{"formula": "half-Heusler HfRhAs", "xc": "r2SCAN", "incompressibility [GPa]": 165}
{"formula": "chromium germanium carbide MAX phase", "sg": "P63/mmc", "xc": "r2SCAN", "volume-specific absorption cross-section σ_abs/V of a small sphere in H₂O (400–700 nm) [μm²/μm³]": 12, "volume-specific absorption cross-section σ_abs/V of a small sphere in H₂O (700–1350 nm) [μm²/μm³]": 4.6}
{"formula": "Ca2Mg2GeSi", "sg": "P4mm", "xc": "r2SCAN", "cell volume per atom [Å3/atom]": 23.4}
{"formula": "ZrNbCu", "sg": "P4/nmm", "xc": "r2SCAN", "average Bader volume of Zr [Å³]": 15.9, "average Bader volume of Nb [Å³]": 20.0, "average Bader volume of Cu [Å³]": 16.6}
{"formula": "FePd14Pt", "sg": "Amm2", "xc": "r2SCAN", "E_form [eV per atom]": -0.04}
{"formula": "FrCmS2", "sg": "R-3m", "xc": "r²SCAN+rVV10 shifted to the HSE06 gap", "direct absorption edge (α = 1 μm⁻¹) [eV]": 3.05, "calculated energy difference ΔE (absorption onset minus band gap) [eV]": 0.15, "direct absorption edge (α = 10 μm⁻¹) [eV]": 3.47, "α at 589 nm (direct transitions only) [per μm]": 0.00, "limiting efficiency of a 0.5-micrometre-thick solar cell based on the direct absorption spectrum [%]": 4.1}
{"formula": "Zr3NiPt2ZnGa2", "sg": "Amm2", "xc": "r2SCAN", "number of electrons in occupied 3d states per Zn atom": 9.9, "Zn 3d-band center vs. E_F (occupied states) [eV]": -7.18, "number of electrons in occupied 4s states per Ga atom": 1.2, "Ga 4s-band center vs. E_F (occupied states) [eV]": -6.85, "number of electrons in occupied 4p states per Ga atom": 2.5, "Ga 4p-band center vs. E_F (occupied states) [eV]": -3.04}
{"formula": "Fr2NpBr6", "sg": "Fm-3m", "xc": "r²SCAN+rVV10", "magnitude of the spin contribution to the neptunium magnetic moment in the presence of SOC [μ_B]": 2.82}